(010)-oriented Bi1 Ca1 O6 Sr1 Y1 surface in P21, #4 / r2SCAN / surface formation energy: 1.25 J/m^2
(111)-oriented alpha-CuInSe2 surface / r2SCAN+rVV10 / surface formation energy: 0.65 J/m^2
(211)-oriented A15 V3Si surface in Pm-3n, #223 / PBEsol / surface formation energy: 2.73 J/m^2
(101)-oriented Al2 Ge1 Te1 surface in I-42d, #122 / r2SCAN (remark: may be polar) / surface formation energy: 0.79 J/m^2
Sr3Ga2O6 in R-3, (0001) surface / r2SCAN / surface formation energy: 0.95 J/m^2
LiTiGa6 in P4/mmm, (113) surface / r2SCAN / surface formation energy: 0.64 J/m^2
(31-2)-oriented Ge3 Li1 Sb1 Te5 surface in Cm, #8 / r2SCAN / surface formation energy: 0.24 J/m^2
(010)-oriented As2 Mo2 O12 Sr1 surface in P21/c, #14 / r2SCAN+rVV10 / surface formation energy: 0.49 J/m^2